According to LDA, PdPtSe₂O₆ in P-1, #2 (-2% [001] uniaxial strain) has a hole mass (harmonic mean over directions) of 2.133 m_e.
According to PBEsol, BaCuMnTe₃ in P2₁/m, #11 has a mean distance from the Te site to its first shell of neighbours of 2.721 Å.
At the PBEsol level, HfO2 in Pbca shows a mean electron mass of 0.90 m_e.
At the PBEsol level, CrRu₅Si₄ in P4/mmm, #123 (remark: not the ground state; without LO-TO splitting) shows a top optical phonon of 469 cm-1.
According to EAM (force field), Ni₅Cu₃ in R-3m, #166 has an elastic constant C44 of 68.76 GPa, a Poisson's ratio (Hill average) of 0.288, a longitudinal speed of sound in a polycrystal of 5.446 km/s, a transverse speed of sound in a polycrystal of 2.970 km/s and an elastic Debye temperature of 440.6 K.
According to EAM (force field), Ti₄NiAg in P4/mmm, #123 (+1% isotropic strain within the (110) plane) has a volume of 16.8 Å³/atom.
At the r2SCAN+rVV10 level, Ta₁₂Cu₃Ni in I4/mmm, #139 shows a calculated band gap of 0.00 eV.
According to PBEsol, rhombohedral KNbO₃ (-4.5% biaxial strain parallel to (11-20), zero out-of-plane strain) has an energy relative to the unstrained cell of 66.03 meV/atom and a mean in-plane stress, positive in tension of -21.48 GPa.